Calculations on the tetragonal MnNi₉Ga₂(1 1 3) surface (space group P4/mmm, tetragonal) with r2SCAN yield a surface energy σ of 1.93 J m⁻².

Calculations on the monoclinic SrP₃(0 1 1) surface (space group C2/m, monoclinic) with r2SCAN yield a surface energy σ of 0.64 J m⁻².

Calculations on the (001) surface of stannite Cu2CdSiTe4 (space group I-42m) (another cut) with r²SCAN+rVV10 (remark: may be polar) yield a surface energy σ of 1.00 J m⁻².

Calculations on the rhombohedral CdAl₄Sb₄S(0001) surface (space group R3m, rhombohedral) with r²SCAN+rVV10 (remark: may be polar) yield a surface energy σ of 0.90 J m⁻².

Calculations on the (110) surface of CuSn2As3 (space group Cc) with r2SCAN yield a surface energy σ of 0.65 J m⁻².

Calculations on the rhombohedral Pt₂Tl₃(10-14) surface (space group R-3c, rhombohedral) with r2SCAN (remark: perhaps lowered by a distortion) yield a surface energy σ of 0.51 J m⁻².

Calculations on the orthorhombic Rh₆CuIn₃Ga₂(0 4 1) surface (space group Cmmm, orthorhombic) with r2SCAN yield a surface energy σ of 1.72 J m⁻².

With PBEsol, we obtain for the rhombohedral silver antimony ditelluride(01-15) surface a surface energy σ of 0.34 J m⁻².